Computed values

Crystal, Case, Theory, Remark, Result
beta-gallium oxide, "Be-on-Ga substitution (Be_{Ga}), orientational average, q = -1 defects at 1x10^20 cm^-3 on fourfold (tetrahedral) Ga sites, ignoring scattering from mobile carriers", HSE06 (partly with r2SCAN force constants) + T-matrix and Boltzmann transport, "the same calculation in r2SCAN missed its lab check on dopants that give free carriers; the defect's scattering is probably a little low; the change in the bonds probably reaches beyond the atoms calculated; probably a little high, from the phonon mesh", "lattice thermal conductivity suppression (1 − κL/κL,0) at 300 K 7.6 %; additional thermal resistivity at 300 K 5.0 m K/kW"
"H-terminated Si₀.₇₅Ge₀.₂₅(001)-(2×1) apart from the reaction site, pseudomorphically strained to Si (−1.0%)", "reaction Cl* + H* → HCl(g) (recombinative desorption) at the two atoms of one dimer (Si-Cl and Ge-H), surface supercell of 2.36 nm²", HSE06-D3(BJ)//r2SCAN+rVV10, not checked against measurements; one random arrangement of the alloy, reaction energy including product desorption 2.62 eV